Calculated properties

PBEsol run on Hg3MgSeTe3 in Pmm2 finished: average volume per atom = 32.5 Å³/atom
r²SCAN run on Ag6La2Sr in P6/mmm finished: average volume per atom = 25.4 Å³/atom
PBEsol run on HfN4Y2Zr in P2/m, neutral Y monovacancy (site 1 of 2), 64-atom host supercell, chemical potentials taken from the elemental phases (remark: doubtful) finished: E_f = 3.36 eV
r²SCAN run on AlGe2Pt7 in I4/mmm finished: average volume per atom = 15.8 Å³/atom
vdW-DF3-opt1 run on N3Zr4 in P-1, O-on-N substitution (site 1 of 2), on 1 of 12 sublattice sites finished: average DOS within approximately ±0.4 eV of the Fermi level = 0.406 states/eV per atom
HSE12s run on AsP3Te4Y8 in R-3m, Sc-on-Y substitution (next to 1 As, 2 P and 3 Te), on 1 of 16 sublattice sites finished: average DOS within approximately ±0.4 eV of the Fermi level = 0.321 states/eV per atom
PBEsol run on Co8NbTa2Ti in Pmm2, neutral Ta monovacancy (next to 12 Co, 2 Nb and 2 Ta), 24-atom host supercell finished: average DOS within approximately ±0.4 eV of the Fermi level = 1.414 states/eV per atom, total magnetic moment per cell = 0.001 μ_B, maximum atom-resolved spin moment = 0.000 μ_B
PBEsol+DMFT run on AuPdZr2 in P4/mmm finished: largest long-lived d-shell local moment in the paramagnetic state = 0.000 μ_B, max. d-shell μ_inst = 0.763 μ_B
r2SCAN+D4 run on pyrite lithium superoxide(001) surface, 12.0 Å thin film (remark: doubtful: the cells may be in different spin or electronic states, so their differences needn't come from the stated change) finished: surface energy γ = -0.27 J/m2
r²SCAN run on Al4As3InSb2(010) surface in Imm2, 6.3 Å thin film finished: surface energy γ = 0.74 J/m2
PBEsol run on Ga2Ru2Sc(100) surface in P4/mbm, 14.1 Å thin film finished: average DOS within approximately ±0.2 eV of the Fermi level = 0.527 states/eV per atom
PBEsol run on Ca5Zn4Ga in P4/mmm, (101) surface, 7.1 Å film finished: average DOS within approximately ±0.2 eV of the Fermi level = 0.814 states/eV per atom
r²SCAN run on SrCoTeO5 in C2/c, (110) surface, 10.4 Å film finished: valence band maximum below the vacuum level = 4.37 eV
PBEsol run on CuTeY2 in P2_1/m, Li-on-Cu substitution, on 1 of 8 sublattice sites finished: average DOS within approximately ±0.4 eV of the Fermi level = 0.736 states/eV per atom
r²SCAN run on Al5Co3Ru2(101) surface in P4/mmm, 11.3 Å thin film finished: WF = 3.92 eV
PBEsol run on TiNbMoZn in P4mm, (110) surface, 6.9 Å film finished: average DOS within approximately ±0.2 eV of the Fermi level = 0.985 states/eV per atom
PBEsol run on B4CaV in P6/mmm finished: average volume per atom = 9.5 Å³/atom
r2SCAN+rVV10 run on Ni8P2Sc(001) surface in C2/m, 6.7 Å thin film finished: surface energy γ = 2.37 J/m2
SOGGA run on BaCu4FeLa4O13 in P4/m, neutral O monovacancy (next to 2 Fe), 46-atom host supercell finished: average DOS within approximately ±0.4 eV of the Fermi level = 0.242 states/eV per atom, spin polarisation near the Fermi level = -30.66 %, maximum atom-resolved spin moment = 3.094 μ_B
HSE06 run on Cr in Im-3m, (311) surface, 11.5 Å film finished: calculated bandgap = 0.00 eV [expt.: bulk Cr (bcc, Im-3m): band gap = 0 eV (a metal, no gap)]
HSE06 run on Ba2Mg3O6Sr in C2 finished: Debye temperature from elastic constants = 405.6 K
PBEsol+DMFT run on Al5NiTi in P4/mmm finished: largest long-lived d-shell local moment in the paramagnetic state = 0.185 μ_B, max. d-shell μ_inst = 1.663 μ_B
PBEsol run on BPt3 in P222_1 finished: average DOS within approximately ±0.4 eV of the Fermi level = 0.473 states/eV per atom
HSE06 run on Ga2In2PSb3(11-20) surface in P3m1, 6.5 Å thin film finished: valence band maximum below the vacuum level = 5.33 eV
BEEF-vdW run on MoTaW2 in Pmmm, neutral W monovacancy (next to 4 Mo and 4 W), 32-atom host supercell, chemical potentials taken from the elemental phases (remark: doubtful: it includes the strain energy of another functional's geometry) finished: E_f = 4.56 eV
r2SCAN+rVV10 run on AlGaPSb(010) surface in Cm, 10.2 Å thin film finished: valence band maximum below the vacuum level = 5.04 eV
r2SCAN+D3(BJ) run on InTi5 in Amm2 finished: calculated bandgap = 0.00 eV
r2SCAN+D3(BJ)-ATM run on CsF5K2Pd in P4/mbm, neutral F monovacancy (6-fold site), 36-atom host supercell finished: total magnetic moment per cell = 1 μ_B, maximum atom-resolved spin moment = 0.635 μ_B
LDA run on Ca3In4Ni4(001) surface in I-43m, 3.8 Å thin film finished: average DOS within approximately ±0.2 eV of the Fermi level = 0.809 states/eV per atom
r²SCAN run on BaBi2In3 in C2/m finished: B_0 = 27 GPa
r²SCAN run on Sr2PtH4 in I4/mmm, Rh substituting for Pt, 1 in 5 finished: unit cell dimension a = 3.819 Å, c-axis length = 14.15 Å, ⟨d⟩ from the doped site to its 2 NNs = 1.677 Å, relative change in volume per atom = 0.456 %
r²SCAN run on NbTi2 in I4/mmm finished: unit cell dimension a = 3.434 Å, c-axis length = 8.843 Å, calculated density = 6.009 g/cm^3, mean nearest-neighbour distance = 2.816 Å, minimum distance between any two atoms = 2.816 Å